Computed values

With GGA-PBEsol, we obtain for rutile vanadium dioxide (+0.75% [110]/[001] shear strain) an average DOS within approximately ±0.2 eV of the Fermi level of 0.503 states/eV per atom, a degree of spin polarisation around EF of 83.09 %, a largest local spin magnetic moment μ_spin of 0.800 Bohr magnetons, a strain energy per atom of 0.228 meV/atom and a τ of 1.011 GPa.

Calculations on TaAs [P-62m] with rev-vdW-DF2 yield an average DOS within approximately ±0.2 eV of the Fermi level of 0.457 states/eV per atom.

Calculations on KRuO3 [Pm-3m] with rev-vdW-DF2 yield an average DOS within approximately ±0.2 eV of the Fermi level of 0.791 states/eV per atom.

Calculations on Mo3Zr [Immm] with r²SCAN yield an average DOS within approximately ±0.2 eV of the Fermi level of 0.598 states/eV per atom and a ⟨vF⟩ of 5.974 10⁵ m/s.

With HSE12s, we obtain for ordered In0.5Ga0.5As0.25Sb0.75 [R-3m] (remark: doubtful) an average DOS within approximately ±0.2 eV of the Fermi level of 0.433 states/eV per atom.

Calculations on VTiGe [I4/mmm] (+6.75% [100]/[001] shear strain) with AM05 yield an average DOS within approximately ±0.2 eV of the Fermi level of 0.606 states/eV per atom.

Calculations on InAu6Sr2 [Fm-3m] with HSE (remark: doubtful) yield an average DOS within approximately ±0.2 eV of the Fermi level of 0.186 states/eV per atom.

Calculations on TiRh6Ga [P4/mmm] with r²SCAN yield an average DOS within approximately ±0.2 eV of the Fermi level of 0.770 states/eV per atom.

Calculations on LaNiAl [C2/m] (+1.12% shear strain between [010] and [100]) with HSE yield an average DOS within approximately ±0.2 eV of the Fermi level of 0.377 states/eV per atom, a strain energy per atom of 0.433 meV/atom and a τ of 0.593 GPa.

Calculations on CrV8 [I4/mmm] with DFT-LDA yield an average DOS within approximately ±0.2 eV of the Fermi level of 1.588 states/eV per atom.

With r²SCAN, we obtain for Ca2IrO4 [I4/mmm] (remark: doubtful: the cells may be in different spin or electronic states, so their differences needn't come from the stated change) an average DOS within approximately ±0.2 eV of the Fermi level of 0.487 states/eV per atom, a polycrystalline shear modulus in the Voigt-Reuss-Hill approximation of 56.58 GPa, a Hill-averaged Young's modulus of 152.3 GPa, a second-order elastic constant C11 of 260.6 GPa and a second-order elastic constant C12 of 171.7 GPa.

Calculations on Ni4PtHf [F-43m] with optB88-vdW yield an average DOS within approximately ±0.2 eV of the Fermi level of 0.968 states/eV per atom.

With GGA-PBEsol, we obtain for PtCo4Nb [F-43m] an average DOS within approximately ±0.2 eV of the Fermi level of 1.683 states/eV per atom, a degree of spin polarisation around EF of -64.97 %, a polycrystalline shear modulus in the Voigt-Reuss-Hill approximation of 102.6 GPa, a Hill-averaged Young's modulus of 267.8 GPa, a second-order elastic constant C11 of 365.8 GPa and a second-order elastic constant C12 of 160.8 GPa.

Calculations on Hf2NbSe6 [C2/m] with rev-vdW-DF2 yield an average DOS within approximately ±0.2 eV of the Fermi level of 0.374 states/eV per atom.

With rev-vdW-DF2, we obtain for Sn5AgCo4 [P4/mmm] an average DOS within approximately ±0.2 eV of the Fermi level of 0.746 states/eV per atom, a degree of spin polarisation around EF of -47.55 % and a largest local spin magnetic moment μ_spin of 0.634 Bohr magnetons.

Calculations on InPd [P6/mmm] with MS2 yield an average DOS within approximately ±0.2 eV of the Fermi level of 0.399 states/eV per atom.